First-principles data

Compound, Space group, System, Method, Remark, Result, observed
zinc telluride(11-20) surface, "P6_422, #181", film thickness 11.4 Å, r2SCAN+rVV10, -, E_surf 0.5 J m⁻², "ZnTe (F-43m): surface energy 0.56 J/m² ((110) face, fracture energy, fracture experiments)"
AlCo3Pt2, -, "(110) film, ~8 Å thick ({110} of the parent tetragonal lattice)", r²SCAN, -, E_vac − E_F 4.7 eV, -
Ni4Si4Ti3, "C2/m, #12", "substitutional zirconium impurity at the titanium site (6-fold site), 1 out of 9", HSE, doubtful: it includes the strain energy of another functional's geometry, substitutional energy -0.7 eV, -
AgCo(11-20) surface, "P3m1, #156", film thickness 5.4 Å, HSE12, "doubtful: the cells may be in different spin or electronic states, so their differences needn't come from the stated change", net magnetic moment μ 1.0 μ_B/atom, -
CuGa2Ti6, "P-62m, #189", -, r²SCAN, -, density of electronic states g(E) within roughly 0.2 eV on either side of the Fermi level 0.964 states/eV per atom, -
TiV2NbO8, Pm, -, r²SCAN, -, density of electronic states g(E) within roughly 0.4 eV on either side of the Fermi level 0.234 states/eV per atom; spin polarisation in the vicinity of the Fermi level 97.92 %; largest single-site spin moment (m_max) 1.395 μ_B, -
LaSi2SrZn2(11-20) surface, "P-3m1, #164", film thickness 8.4 Å, r2SCAN+D4, -, E_surf 1.3 J m⁻², -
AsBiSe, "Pnma, #62", "substitutional tin impurity at the arsenic site, 1 out of 8", r²SCAN, -, substitutional energy 0.4 eV, -
hafnium trisulfide, "P2_1/m, #11", "substitutional indium impurity at the sulfur site (site 1 of 3), 4.17% In substitution", HSE, doubtful, net spin magnetic moment per cell 1 μ_B, -
MgB2, -, "(10-11) film, about 11 Å thick, with Au for the outermost Mg", MS1, -, E_vac − E_F 4.5 eV, -
Co4PSi3Y2, "P4mm, #99", "neutral vacant silicon site (site 3 of 3), supercell of 40 atoms", HSE, -, density of electronic states g(E) within roughly 0.4 eV on either side of the Fermi level 0.330 states/eV per atom; net spin magnetic moment per cell 11.04 μ_B; largest single-site spin moment (m_max) 1.596 μ_B, -
SiS2, P21/c, "Pt substituting for Si, 1 in 12", HSE06+D3(BJ), -, theoretical energy gap between occupied and unoccupied states 1.689 eV, -
Cs4O5Sb2, "Cm, #8", "neutral vacant antimony site (site 2 of 2), supercell of 44 atoms", AM05, "doubtful: the moment doesn't fit the electron count, so bands are partly filled on this k-mesh", net spin magnetic moment per cell 1.147 μ_B; largest single-site spin moment (m_max) 0.847 μ_B, -
quadruple perovskite CaCu3Mn4O12, -, "substitutional iron impurity at the manganese site, 12.5% Fe substitution", HSE, "doubtful: the moment doesn't fit the electron count, so bands are partly filled on this k-mesh", theoretical max. energy gap near E_F 0.925 eV; theoretical energy gap between occupied and unoccupied states 0.000 eV; net spin magnetic moment per cell 19.75 μ_B; largest single-site spin moment (m_max) 3.890 μ_B, -
hexagonal tungsten mononitride, "P-6m2, #187", "substitutional cobalt impurity at the tungsten site, 1 out of 18", HSE, -, substitutional energy -1.2 eV, -
AuSn4(110) surface, "I4_1/a, #88", film thickness 8.8 Å, BEEF-vdW, -, E_vac − E_F 4.2 eV, -
rhombohedral perovskite AlBiO3, -, "substitutional chromium impurity at the aluminum site, 1 out of 8", r2SCAN+rVV10, -, net spin magnetic moment per cell 3 μ_B; largest single-site spin moment (m_max) 2.510 μ_B, -
TiMoN, P4/nmm, "(100) surface, 4.6 Å film", r²SCAN, -, density of electronic states g(E) within roughly 0.2 eV on either side of the Fermi level 0.852 states/eV per atom, -
HfS4Sn, "P2_1/m, #11", -, SCAN, doubtful: it includes the strain energy of another functional's geometry, enthalpy of formation -1.1 eV/atom, -
ordered GaTe0.375Se0.375S0.25, "Cm, #8", "substitutional tin impurity at the gallium site (site 4 of 8), 1 out of 16", DFT-LDA, doubtful: it includes the strain energy of another functional's geometry, substitutional energy 1.2 eV, -
AgAuK2Se2, "Amm2, #38", -, r²SCAN, -, bulk elastic modulus 34 GPa, -
Ti6Zn7, "R-3m, #166", -, PBEsol+DMFT, -, largest persistent d-electron local moment in the paramagnet 0.685 μ_B; maximum short-time (τ = 0) d-shell moment 1.841 μ_B; quasiparticle mass renormalization 1.408, -
ordered Cd0.2Mg0.2Zn0.6O, "P1, #1", -, r²SCAN, -, mean Mg–neighbor distance (4 nearest neighbors) 1.964 angstrom, -
GeNiO3, "R-3, #148", -, HSE03, -, net magnetic moment μ 0.4 μ_B/atom, -
LaSnZn, "I4/mmm, #139", -, DFT-LDA, -, theoretical VBM–CBM gap 0.0 eV, -
Au17In9Pd, "I4mm, #107", -, GGA-PBEsol, -, density of electronic states g(E) within roughly 0.4 eV on either side of the Fermi level 0.329 states/eV per atom, -
AlY(001) surface, "Cmcm, #63", film thickness 8.8 Å, DFT-LDA, doubtful: it includes the strain energy of another functional's geometry, E_surf 1.3 J m⁻², -
LiCN, Pnma, "(110) surface, 10.1 Å film", r²SCAN, -, E_surf 0.3 J m⁻², -
half-Heusler MnPtSn, "F-43m, #216", -, r²SCAN, -, bulk elastic modulus 115 GPa, -
Co5Pd(10-10) surface, "P-3m1, #164", film thickness 8.8 Å, HSE, "doubtful: the cells may be in different spin or electronic states, so their differences needn't come from the stated change", density of electronic states g(E) within roughly 0.2 eV on either side of the Fermi level 0.227 states/eV per atom; spin polarisation in the vicinity of the Fermi level -9.01 %; largest single-site spin moment (m_max) 2.363 μ_B, -
VPt, P4/mmm, -, PBEsol+DMFT, -, largest persistent d-electron local moment in the paramagnet 0.362 μ_B; maximum short-time (τ = 0) d-shell moment 1.940 μ_B; quasiparticle mass renormalization 1.398, -
MoNbS8Sn2, "Pmm2, #25", -, DFT-LDA, -, density of electronic states g(E) within roughly 0.4 eV on either side of the Fermi level 0.490 states/eV per atom, -